First-principles data

| crystal | system | functional | remark | result |
|---|---|---|---|---|
| β-Si3N4(0001) with 6.0 Si-H and 6.0 NH per nm² | etch step (*N)2(*NH)SiH + HF(g) + H2O(g) → (*N)2(*NH)SiF + H2(g) + H2O(g) (HF replacing H, with H2O as the proton's relay), in-plane supercell area: 1.50 nm2 | ωB97M-V//r2SCAN+rVV10 | not checked against measurements | joint adsorption energy of both molecules prior to reaction, with negative values for bound states -0.92 eV; energy of reaction between the separated reactants and the separated products -1.55 eV; reaction energy from the separated reactants to the adsorbed products, before desorption -1.94 eV; energy to desorb both gaseous products 0.38 eV |
| amorphous SiO2 with 4.1 Si-CH3 per nm² | etch step (*O)3Si(CH3) + HF(g) + H2O(g) → (*O)3SiF + CH4(g) + H2O(g) (HF replacing CH3, with H2O as the proton's relay), at the Si that starts bonded to O at 1.61, O at 1.64, O at 1.66 and C at 1.84 Å, whose 1.84 Å bond breaks, 1.45 nm² cell | rev-vdW-DF2//r2SCAN+rVV10 | not checked against measurements; one patch of a glass that a learned potential made; one site of one small amorphous model | simultaneous adsorption energy of both reactant molecules (below zero when bound) -0.96 eV |
| Si(100)-(2×1) slab fully H-capped at the dimers, one H per dimer atom | etch step (*Si)2Si(OH)2 + H2O(g) + H2O(g) → (*Si)Si(OH)3 + *SiH + H2O(g) (H2O breaking the Si-Si back bond, with a second H2O as the proton's relay; once the site has reacted with 1 H2O), in-plane supercell area: 1.18 nm2 | rev-vdW-DF2//r2SCAN+rVV10 | not checked against measurements | joint adsorption energy of both molecules prior to reaction, with negative values for bound states -1.00 eV; energy of reaction between the separated reactants and the separated products -0.77 eV; reaction energy from the separated reactants to the adsorbed products, before desorption -0.98 eV; reaction energy of the product desorption step 0.22 eV |
| Ge(110):H (1 H per top Ge) | etch step (*Ge)(*GeH)2GeH + H2O(g) + NH3(g) → (*Ge)(*GeH)2Ge(OH) + H2(g) + NH3(g) (H2O replacing H, with NH3 as the proton's relay), lateral cell size: 1.36 nm² | r2SCAN+rVV10 | not checked against measurements | simultaneous adsorption energy of both reactant molecules (below zero when bound) -0.60 eV; net energy change from isolated reactants to isolated products -0.05 eV; reaction energy from separated reactants to adsorbed products -0.35 eV; ΔE_des for removal of both gas-phase products 0.30 eV |
| Si0.5Ge0.5(100)(2×1) with one H per dimer atom | etch step (*Ge)2GeF2 + HF(g) + H2O(g) → (*Ge)GeF3 + *GeH + H2O(g) (HF breaking the Ge-Ge back bond, with H2O as the proton's relay; once the site has reacted with 1 HF), in-plane supercell area: 1.22 nm2 | HSE06-D3(BJ)//r2SCAN+rVV10 | not checked against measurements; one random arrangement of the alloy | joint adsorption energy of both molecules prior to reaction, with negative values for bound states -0.89 eV; energy of reaction between the separated reactants and the separated products 0.09 eV; reaction energy from the separated reactants to the adsorbed products, before desorption -0.25 eV; reaction energy of the product desorption step 0.34 eV |